Computed values

Task: estimate the HSE06 on r²SCAN geometries result for a Ga atom (bonded to 4 O; to 5 O without the defect; 2.52 Å from the defect) at interstitial H (charge -1; as a hydroxyl; nearest metals Ga at 2.5 Å, Ga at 2.5 Å, Ga at 2.5 Å, Ga at 2.6 Å and In at 2.8 Å) in In-Ga-O in the amorphous phase (In:Ga at. ratio 1:2) (remark: such values missed their lab check; a learned potential made the glass; metals trap two of the electrons, and in HSE06 such forms are almost never as stable as charge +1; includes a lasting rearrangement of the glass).
Answer: ⁷¹Ga QCC (C_Q) -15.7 MHz

Q: What does HSE06 on r²SCAN geometries give for a Ga atom (bonded to 4 O and 1 H; to 5 O without the defect; 1.90 Å from the defect) at an O vacancy holding one H (charge -1; as H on metal; the missing O was bonded to 2 Ga and 2 Zn; nearest metals Ga at 1.6 Å, Ga at 2.1 Å, Zn at 2.4 Å, Zn at 3.3 Å and Zn at 3.4 Å) in Ga-Zn-O in the amorphous phase (Ga:Zn at. ratio 2:1) (remark: such values missed their lab check; a learned potential made the glass; metals trap two of the electrons; includes a lasting rearrangement of the glass)?
A: The ⁷¹Ga QCC (C_Q) is -24.1 MHz.

Task: estimate the r2SCAN result for a Ga atom (bonded to 5 O; 3.61 Å from the defect) at interstitial H (charge -1; as a hydroxyl; nearest metals Ga at 2.5 Å, Zn at 2.5 Å, Ga at 2.6 Å, Ga at 2.7 Å and Ga at 2.9 Å) in amorphous Ga-Zn oxide (Ga:Zn = 5:1) (remark: such values missed their lab check; a learned potential made the glass; metals trap two of the electrons).
Answer: ⁷¹Ga QCC (C_Q) 17.7 MHz and electric field gradient asymmetry parameter 0.70

Task: estimate the r²SCAN with semicore states result for a Ga atom (bonded to 4 O at 1.79 to 1.92 Å) in In-Ga-O in the amorphous phase (In:Ga at. ratio 1:5) (undefected host, quenched structure no. 5) (remark: such values missed their lab check; a learned potential made the glass).
Answer: ⁷¹Ga QCC (C_Q) 25.5 MHz

Q: What does LAK on r²SCAN geometries give for a Ga atom (bonded to 4 O at 1.83 to 1.96 Å) in amorphous Ga-Zn oxide (Ga:Zn = 1:1) (defect-free, quenched sample 5) (remark: such values missed their lab check; a learned potential made the glass)?
A: The ⁷¹Ga QCC (C_Q) is -21.2 MHz.